| compound | system | method | remark | result |
|---|---|---|---|---|
| clean Ru(0001) | reaction Ru(EtCp)2 → C14H17Ru* + H* (by C-H scission; Ru(EtCp)2 = bis(ethylcyclopentadienyl)ruthenium) at a full inhibitor layer of benzenethiol (bound by PhSH → C6H5S* + ½ H2; 1.9 per nm²), less one molecule per cell,, 1.57 nm² cell | r2SCAN+rVV10 | an unconfirmed saddle; the inhibitors move aside, over an unknown barrier | length of the reacting C–H bond in the transition-state structure 1.43 Å; length of the reacting H–Ru bond in the transition-state structure 1.71 Å; length of the reacting C–Ru bond in the transition-state structure 2.10 Å |
| bare W(110) | reaction Mo(PhEt)2 → C16H19Mo* + H* (by C-H scission; Mo(PhEt)2 = bis(ethylbenzene)molybdenum) at a full inhibitor layer of aniline (bound by aniline → C6H6N* + ½ H2; 2.7 per nm²), less one molecule per cell,, 1.48 nm² cell | r2SCAN+rVV10 | - | length of the reacting C–H bond in the transition-state structure 1.41 Å; length of the reacting H–W bond in the transition-state structure 1.86 Å; length of the reacting C–W bond in the transition-state structure 2.56 Å |